DFT (PBEsol) gives the AgAlCaY(110) surface (space group F-43m, no. 216) (5.1 Å thick film) a D(E) averaged from about 0.2 eV below to about 0.2 eV above E_F of 0.852 states/eV per atom. DFT (PBEsol) predicts that the AlAs2In2N(11-20) surface (space group P3m1, no. 156) (5.9 Å thick film) has an E_surf of 0.63 J m-2. DFT-LDA gives Co6MgZn6 (space group C2/m, no. 12) a D(E) averaged from about 0.4 eV below to about 0.4 eV above E_F of 0.899 states/eV per atom, a near-E_F spin polarization of -55.09 % and a maximum atom-resolved spin moment of 1.265 μ_B. r²SCAN+SOC gives the point defect Au_Cu in Cu4Nb5Si4 (space group I4/m, no. 87) (dopant: Au, 25%) a D(E) averaged from about 0.4 eV below to about 0.4 eV above E_F of 0.329 states/eV per atom. r2SCAN meta-GGA gives the Co2NiW(100) surface (space group I4/mmm, no. 139) (7.2 Å thick film) a mean distance to the closest neighbouring atom of 2.434 Å, a film thickness t from the outermost nuclear positions of 5.394 Å and a min. internuclear distance of 2.411 Å. DFT (PBEsol) gives Sn5SiGe4 (space group Cm) a volume per atom of 28.2 Å3/atom. DFT (PBEsol) predicts that the FeRh4Si2(0001) surface (space group R-3m, no. 166) (13.3 Å thick film) has a D(E) averaged from about 0.2 eV below to about 0.2 eV above E_F of 0.669 states/eV per atom, a near-E_F spin polarization of -31.76 % and a maximum atom-resolved spin moment of 3.080 μ_B. DFT (PBEsol) gives CdMg4Mn3S4Te4 (space group Cm, no. 8) a maximum atom-resolved spin moment of 4.245 μ_B and a mixing energy relative to MgCdSTe and MgMnSTe in the Pmc21 structure of -2.95 meV per atom. rMS-RPBEl predicts that Cs3Li3Fe3AsS5 (space group P1) (far pair) has a total magnetization of the cell of 22 μ_B and a maximum atom-resolved spin moment of 3.356 μ_B. DFT (PBEsol) gives Cl6RbTl2Y (space group R3, no. 146) a unit-cell edge length a of 7.727 Å and a unit-cell parameter c of 19.63 Å. DFT-LDA predicts that InGaSTe (space group R3m) has a CBM effective mass of 0.12 m0. HISS predicts that Mg4Rh3Cu (space group I4/mmm) has a calculated E_gap of 0.00 eV.